Compound  Symmetry  System  Theory  Result
ordered Sn0.5Si0.5O2  C2  -  MACE-MPA-0 (machine-learned potential)  lowest zone-center optical phonon frequency (negative if imaginary) -29.01 cm⁻¹
CuHfTiSb3  Pmm2  -  PET-OMat-S (machine-learned potential)  lowest zone-center optical phonon frequency (negative if imaginary) 65.06 cm⁻¹
AuCuZn2Si2  F222  -  MACE-MPA-0 (machine-learned potential)  lowest zone-center optical phonon frequency (negative if imaginary) 30.98 cm⁻¹
CaCdPF  P4/nmm  -  PET-MAD-S 1.6 (machine-learned potential)  lowest zone-center optical phonon frequency (negative if imaginary) 53.88 cm⁻¹
ordered Ga0.5Al0.5Sb  R3m  -1% biaxial strain in the (0001) plane  PBEsol  lowest zone-center optical phonon frequency (negative if imaginary) 43.90 cm⁻¹
zinc dichloride  -  freestanding sheet, -2% biaxial strain in its plane  revPBE+D3(BJ)  lowest zone-center optical phonon frequency (negative if imaginary) 121.5 cm⁻¹
alpha-GeTe  R3m  -1% biaxial strain in the (0001) plane  PET-OMat-S (machine-learned potential)  lowest zone-center optical phonon frequency (negative if imaginary) 106.4 cm⁻¹
LiCaGaAs2  P3m1  -2.4% biaxial strain in the (0001) plane  PBEsol  lowest zone-center optical phonon frequency (negative if imaginary) 84.35 cm⁻¹
Ba2Zr2Ge3O12  R-3  -  rigid-ion Morse (force field)  lowest zone-center optical phonon frequency (negative if imaginary) 94.54 cm⁻¹
MgZnO2  P3m1  -2.25% biaxial strain in the (0001) plane, other dimensions held  PBEsol  lowest zone-center optical phonon frequency (negative if imaginary) 119.9 cm⁻¹; ⟨ε_∞⟩ 3.727; n_avg (long-wavelength limit, mean over directions) 1.931
ordered Sn0.25Si0.75  R-3m  on the lattice of GeSi3  PET-OMAD-S (machine-learned potential)  lowest zone-center optical phonon frequency (negative if imaginary) -115.0 cm⁻¹
TlAlSSe  R3m  -  PBEsol  lowest zone-center optical phonon frequency (negative if imaginary) 44.77 cm⁻¹